We ran ωB97M-V//ωB97X-D3(BJ) on gaseous iPr-fmd (name: the neutral radical of the N,N'-diisopropylformamidinato ligand) and found that its adiabatic EA is 1.97 eV.
When an O atom (bonded to 3 In; 3.37 Å from the defect) at an O vacancy (charge 0; the missing O was bonded to 4 In; nearest metals In at 2.0 Å, In at 2.0 Å, In at 2.5 Å, In at 3.0 Å and Zn at 3.4 Å) in amorphous multicomponent oxide with In, Ga and Zn cations in a mole ratio of 10:1:1 is calculated with HSE06 on r²SCAN geometries (remark: such values missed their lab check; a learned potential made the glass; it may ionize in a larger cell), the ¹⁷O quadrupole coupling C_Q (eQV_zz/h) is 5.00 MHz.
We ran HSE06 ΔSCF on r²SCAN+rVV10 geometries on a C atom (in C2H5O; bonded to 3 H and C) of reacted EtOH (split into C2H5O (on Si) and H (on N)) on clean (0001) surface of β-Si3N4 (coverage = 0.67/nm2) (remark: not checked against measurements; the surface is metastable, as it has a lower form; other products may be lower) and found that its core-level C 1s binding-energy shift (relative to C bonded to 3 H and C in gaseous EtOH) is -0.80 eV.
We ran LAK on r²SCAN geometries on GaAs (F-43m) with C replacing 3.12% of the As atoms (6.9×10²⁰ cm⁻³) (periodic dopants in the neutral charge state, lattice vectors of the r2SCAN-relaxed undoped host, spin-orbit effects omitted) (remark: not checked against measurements) and found that its VBM position above E_F is 0.208 eV and its E_C − E_F is 1.414 eV.
We ran optB88-vdW//rev-vdW-DF2 on the reaction CNH2* → NH2* + C* on Si-terminated ZrSi2(021) (axes c < a < b) (remark: not checked against measurements) and found that its energy change of the surface reaction, each species adsorbed on its own is -1.68 eV.
When an adatom of Ni on free-standing monolayer 1T-PtSe2 is calculated with HSE06 (remark: such values missed their lab check), the charge-state transition level (0/−) referenced to the VBM is 1.62 eV, the charge-state transition level (0/−) under the CBM is 0.36 eV and the position of the 0/-1 defect transition level relative to E_vac is -4.51 eV.
We ran RPA@PBEsol//r²SCAN+rVV10 on AlMe3 adsorbed on W(110), with half a layer of O in threefold hollows (2×1) (molecular adsorbate, areal density 0.88 nm⁻²) (remark: not checked against measurements; counts from the monomer, though the vapour can be largely dimers; at best metastable, as a reacted form is lower in r2SCAN+rVV10) and found that its energy of adsorption, negative when adsorption is favorable is -1.07 eV.
We ran r2SCAN on an O atom (of a hydroxyl; neighbours Ga at 1.93 Å (which has 4 O), Zn at 2.05 Å (4 O), In at 2.24 Å (6 O); H at 0.980 Å; 0.98 Å from the defect) at interstitial H (charge +1; as a hydroxyl; nearest metals Ga at 2.4 Å, Zn at 2.6 Å, In at 2.7 Å, Ga at 2.8 Å and In at 2.9 Å) in amorphous multicomponent oxide with In, Ga and Zn cations in a mole ratio of 2:2:1 (remark: not checked against measurements; a learned potential made the glass; without the cell's charged background, about 0.2 eV higher per unit of positive charge; with the core hole its sign may differ) and found that its initial-state O 1s core-level binding energy shift relative to the O average in the defect-free film is 1.27 eV and its initial-state O 1s core-level shift (CLS) from the same atom's binding energy in the pristine structure is 1.87 eV.